Simulation summary

[r2SCAN meta-GGA] BaMgPt2Zn (space group I-4m2): average volume of barium atoms by Bader partitioning = 24.6 Å³, average volume of magnesium atoms by Bader partitioning = 6.4 Å³, average volume of platinum atoms by Bader partitioning = 30.5 Å³, average volume of zinc atoms by Bader partitioning = 16.2 Å³
[r2SCAN meta-GGA] SrIn2Al2 (space group I4/mmm): mean net atomic charge of Sr from Bader analysis = 1.39 e, mean net atomic charge of In from Bader analysis = -0.75 e, mean net atomic charge of Al from Bader analysis = 0.05 e